Simulation summary

| Crystal | Symmetry | System | Theory | Remark | Result | experiment |
|---|---|---|---|---|---|---|
| ordered Zr0.5Ti0.5Te2 | P2/m | Sc_Ti, 1-in-4 replacement | r2SCAN-L | - | density of states within about 0.4 eV of the Fermi energy 0.302 states/eV per atom | - |
| In4CuPd | I422 | - | PBEsol+SOC | - | density of states within about 0.4 eV of the Fermi energy 0.395 states/eV per atom | - |
| Pd12Sn3Bi | P4/mmm | - | r2SCAN+SOC | - | density of states within about 0.4 eV of the Fermi energy 0.298 states/eV per atom | - |
| CuRhIrSi | F-43m | Cu_Rh⁰, 32-atom supercell | GGA-PBEsol | doubtful: the average over energy may be far from the value at the Fermi level itself, and can even change the other way | density of states within about 0.4 eV of the Fermi energy 0.366 states/eV per atom | - |
| Cu2CaGe | P63/mmc | B_i⁰, 32-atom supercell | HSE | - | density of states within about 0.4 eV of the Fermi energy 0.250 states/eV per atom | - |
| Zr4BTe4 | C2/m | P_Te (4-fold site), 1-in-12 replacement | LDA | - | density of states within about 0.4 eV of the Fermi energy 0.397 states/eV per atom | - |
| D019 GaFe3 | P63/mmc | - | rMS-RPBEl | - | density of states within about 0.4 eV of the Fermi energy 0.635 states/eV per atom; spin polarization around the Fermi energy -38.11 %; highest spin magnetic moment among all atomic sites 2.398 μB | GaFe3 (Fm-3m): ordered moment 2.18 μB (for Fe, 298 K, site D) |
| Mg3Zn8Al | R3m | - | HSE | - | density of states within about 0.4 eV of the Fermi energy 0.265 states/eV per atom | - |
| Ga4CuPt2Ba | R-3m | V_Ba⁰, 32-atom supercell | HISS | - | density of states within about 0.4 eV of the Fermi energy 0.291 states/eV per atom | - |
| SrLa3Rh8 | R3m | neutral Sr-on-La antisite (next to 1 La, 12 Rh and 3 Sr), 36-atom cell | HSE | - | density of states within about 0.4 eV of the Fermi energy 0.502 states/eV per atom | - |
| Al8Hf3Sc | Cm | Ga_Al (site 2 of 4), 1-in-24 replacement | HSE | - | density of states within about 0.4 eV of the Fermi energy 0.277 states/eV per atom | - |
| Ti4Ru5Si | P4/mmm | neutral Ti-on-Ru antisite (site 1 of 3), 40-atom cell | GGA-PBEsol | - | density of states within about 0.4 eV of the Fermi energy 0.393 states/eV per atom | - |
| NaCl-type ytterbium phosphide | - | P_i⁰, 32-atom supercell | mBEEF | - | density of states within about 0.4 eV of the Fermi energy 0.259 states/eV per atom | - |
| A15 AuNb3 | - | vanadium substitutional on niobium, 1-in-24 replacement | GGA-PBEsol | - | density of states within about 0.4 eV of the Fermi energy 1.165 states/eV per atom; spin polarization around the Fermi energy 0.78 %; total spin magnetic moment of the cell 1.117 μB; highest spin magnetic moment among all atomic sites 0.524 μB | - |
| MoNbZr | Imma | W_Mo, 25% W doping | WC | - | density of states within about 0.4 eV of the Fermi energy 1.089 states/eV per atom | - |
| Ni2MgO4 | C2/m | Zn_Ni (site 1 of 3), 1-in-8 replacement | GGA-PBEsol | doubtful: the average over energy may be far from the value at the Fermi level itself, and can even change the other way | density of states within about 0.4 eV of the Fermi energy 0.364 states/eV per atom | - |
| Ga9Zn2Ca3 | C2/m | Hg_Ga (12-fold site), 1-in-18 replacement | HSE | - | density of states within about 0.4 eV of the Fermi energy 0.281 states/eV per atom | - |
| MgCu3Zn9 | P-1 | neutral Zn vacancy (12-fold site), 26-atom cell | vdW-DF-C09 | - | density of states within about 0.4 eV of the Fermi energy 0.231 states/eV per atom | - |
| Al3InN3As | Pm | - | GGA-PBEsol | - | density of states within about 0.4 eV of the Fermi energy 0.062 states/eV per atom | - |
| antiperovskite La3InN | Pm-3m | - | LDA | - | density of states within about 0.4 eV of the Fermi energy 0.529 states/eV per atom | - |
| W2Ta5CN6 | P3m1 | Ti_W (site 2 of 2), 25% Ti doping | GGA-PBEsol | - | density of states within about 0.4 eV of the Fermi energy 0.302 states/eV per atom | - |
| Al5GaSrBa4 | P-6m2 | V_Ba⁰ (14-fold site), 33-atom supercell | r2SCAN+D4 | - | density of states within about 0.4 eV of the Fermi energy 0.689 states/eV per atom | - |
| Ni4Pd3Co | C2/m | Zn_Co, 1-in-4 replacement | GGA-PBEsol | - | density of states within about 0.4 eV of the Fermi energy 1.327 states/eV per atom; spin polarization around the Fermi energy -59.42 %; total spin magnetic moment of the cell 19.5 μB; highest spin magnetic moment among all atomic sites 2.010 μB | - |
| WTaGe2Si2 | P4/mmm | Ge_W⁰, 24-atom supercell | r2SCAN+SOC | - | density of states within about 0.4 eV of the Fermi energy 0.292 states/eV per atom | - |
| IrRuLa2P2O2 | P-4m2 | - | GGA-PBEsol | - | density of states within about 0.4 eV of the Fermi energy 0.176 states/eV per atom | - |
| In6As5Sb | P-1 | V_In⁰ (next to 6 As), 24-atom supercell | r²SCAN | - | density of states within about 0.4 eV of the Fermi energy 0.521 states/eV per atom | - |
| Zn2AgHf2 | P4/mbm | V_Hf⁰, 30-atom supercell | r²SCAN | - | density of states within about 0.4 eV of the Fermi energy 0.642 states/eV per atom | - |
| Al3Pt12W | P4/mmm | - | GGA-PBEsol | - | density of states within about 0.4 eV of the Fermi energy 0.511 states/eV per atom | - |
| In2NiPd | Fm-3m | - | LDA | - | density of states within about 0.4 eV of the Fermi energy 0.451 states/eV per atom | - |
| Zn8Cu3Ca3 | C2/m | - | HSE | - | density of states within about 0.4 eV of the Fermi energy 0.357 states/eV per atom | - |
| Mo15Si2Sb10 | C2/m | well-separated dopants | MS-PBEl | - | density of states within about 0.4 eV of the Fermi energy 0.532 states/eV per atom | - |
| Ba2Au5Ge3 | P-4m2 | neutral Ba vacancy, 30-atom cell | HSE | - | density of states within about 0.4 eV of the Fermi energy 0.308 states/eV per atom | - |